Crystal; Space group; Case; Theory; Remark; Result
CaAl4O7; C2/c; (001) surface, ending in 2 O over O; r2SCAN meta-GGA; -; surface formation energy 1.33 J m⁻²
In2MoO6; P42/mnm, no. 136; molybdenum vacancy; HSE06 hybrid DFT; further charges may be stable; "(4−/0) transition level above the valence band 1.64 eV; (4−/0) transition level below the conduction band 0.68 eV; (6−/4−) transition level above the valence band 1.77 eV; (6−/4−) transition level below the conduction band 0.54 eV"